First-principles data

crystal	functional	work of separation [J/m^2]	shortest film–substrate distance [Å]	interface dipole barrier [eV]
GaAs (100) [F-43m] on a HoN (100) [Fm-3m] substrate	r2SCAN+rVV10	1.21	1.98	1.68
Cmcm NaAlF4(010) on F-43m ScNiBi(110)	r2SCAN+rVV10	0.344	2.44	-1.91